crystal; case; functional; remark; log10(equilibrium coverage) of the molecularly adsorbed species at 250 °C, as a fraction of sites and with reactions neglected
bare noncrystalline HfO2; Mo(CO)6 adsorbed, surface cell area 1.19 nm², p = 10 Pa; transition-state theory on ωB97M-V//r2SCAN+rVV10; "not checked against measurements; one patch of a glass that a learned potential made"; -2.8